DFT results

According to MACE-MPA-0 (machine-learned potential), Al2GaN4Sc [P3m1] (-1% uniaxial strain along [0001]) has an E_strain of 0.797 meV atom⁻¹ and a uniaxial stress (+ tensile, − compressive) of -2.137 GPa.

At the DFT-PBEsol level, ordered AlP0.25As0.75 [Pmm2] (-4.5% uniaxial strain along [001], other dimensions held) shows an E_strain of 16.29 meV atom⁻¹ and a uniaxial stress (+ tensile, − compressive) of -5.178 GPa.

At the PET-MAD-S 1.6 (machine-learned potential) level, KLuSe2 [P-3m1] (-1% biaxial strain in the (10-10) plane) shows an E_strain of 1.419 meV atom⁻¹ and an average in-plane stress (tensile positive) of -0.855 GPa.

At the DFT-r2SCAN level, In4GaAsSb4 [Imm2] (+1.2% biaxial strain in the (001) plane) shows an E_strain of 1.919 meV atom⁻¹ and an average in-plane stress (tensile positive) of 0.773 GPa.

At the DFT-PBEsol level, CdLi2S4Sn [I-42m] (+3% biaxial strain in the (001) plane, other dimensions held) shows an E_strain of 11.63 meV atom⁻¹ and an average in-plane stress (tensile positive) of 2.632 GPa.

According to DFT-PBEsol, trirutile MgO6Ta2 (-1.6% uniaxial strain along [110]) has an E_strain of 3.340 meV atom⁻¹ and a uniaxial stress (+ tensile, − compressive) of -5.933 GPa.

At the DFT-r2SCAN level, BaS2 [Immm] (+3.6% biaxial strain in the (010) plane, other dimensions held) shows an E_strain of 17.51 meV atom⁻¹ and an average in-plane stress (tensile positive) of 2.444 GPa.

According to PET-OMAD-S (machine-learned potential), ordered Ge0.25Si0.75 [P3m1] (+1.2% biaxial strain in the (0001) plane) has an E_strain of 3.460 meV atom⁻¹ and an average in-plane stress (tensile positive) of 2.213 GPa.

According to PBEsol+D3(BJ), Ag2GeS2Te [Cmc21] (+4.5% shear strain between [010] and [001]) has an E_strain of 1.998 meV atom⁻¹ and a shear stress of 0.601 GPa.

At the DFT (LDA) level, hafnon (HfO4Si) (+2% biaxial strain in the (100) plane) shows an E_strain of 14.37 meV atom⁻¹ and an average in-plane stress (tensile positive) of 10.73 GPa.

At the SevenNet-0 (machine-learned potential) level, CdGaSbTe [R3m] (+2.25% biaxial strain in the (0001) plane, other dimensions held) shows an E_strain of 7.097 meV atom⁻¹ and an average in-plane stress (tensile positive) of 1.469 GPa.

According to DFT-PBEsol, w-BN [P63mc] (+0.75% shear strain between [11-20] and [1-100]) has an E_strain of 0.417 meV atom⁻¹ and a shear stress of 3.034 GPa.

According to DFT (LDA), damiaoite (In2Pt) (+2.4% biaxial strain in the (111) plane) (remark: doubtful) has an E_strain of 10.47 meV atom⁻¹.

At the SG4 level, half-Heusler ZrNiGe [F-43m] (+3% biaxial strain in the (001) plane) shows an E_strain of 25.36 meV atom⁻¹ and an average in-plane stress (tensile positive) of 7.973 GPa.

At the CHGNet 0.3.0 (machine-learned potential) level, M'-O4TaY (+2% biaxial strain in the (100) plane) shows an E_strain of 5.903 meV atom⁻¹ and an average in-plane stress (tensile positive) of 3.741 GPa.

At the PET-OMAD-S+D3(BJ) (machine-learned potential) level, rhombohedral As2Te3 (+1.6% biaxial strain in the (0001) plane) shows an E_strain of 2.185 meV atom⁻¹ and an average in-plane stress (tensile positive) of 0.755 GPa.

According to DFT-r2SCAN, As2In5NP2 [R3m] (-2.4% biaxial strain in the (0001) plane, other dimensions held) has an E_strain of 14.96 meV atom⁻¹ and an average in-plane stress (tensile positive) of -4.266 GPa.

At the GFN1-xTB (tight binding) level, ordered Si0.5Sn0.5 [Fmmm] (+1.6% biaxial strain in the (010) plane, other dimensions held) (remark: doubtful: it relaxed to a cell whose proportions differ from the given one's by over 8%) shows an E_strain of 6.215 meV atom⁻¹ and an average in-plane stress (tensile positive) of 2.081 GPa.

According to LAK, TiMnCoSn [F-43m] (+3% biaxial strain in the (001) plane, other dimensions held) has an E_strain of 31.72 meV atom⁻¹ and an average in-plane stress (tensile positive) of 11.21 GPa.

According to TM, Al2NP [Cm] (-1% uniaxial strain along [100]) has an E_strain of 0.986 meV atom⁻¹ and a uniaxial stress (+ tensile, − compressive) of -2.118 GPa.

According to MACE-MPA-0 (machine-learned potential), Zn5S2Se2Te [R3m] (+3% biaxial strain in the (10-10) plane, other dimensions held) has an E_strain of 16.05 meV atom⁻¹ and an average in-plane stress (tensile positive) of 3.413 GPa.

At the r2SCAN+D3(BJ) level, BiI6Rh [C2] (-1.5% uniaxial strain along [100]) shows an E_strain of 0.662 meV atom⁻¹ and a uniaxial stress (+ tensile, − compressive) of -0.368 GPa.

According to SevenNet-0 (machine-learned potential), Mg3S3Se2Zn2 [R3m] (-0.75% uniaxial strain along [1-100]) has an E_strain of 0.253 meV atom⁻¹ and a uniaxial stress (+ tensile, − compressive) of -0.460 GPa.

At the DFT-PBEsol level, BiCl6CsCu2 [R-3] (-3% uniaxial strain along [0001], other dimensions held) shows an E_strain of 1.672 meV atom⁻¹ and a uniaxial stress (+ tensile, − compressive) of -0.562 GPa.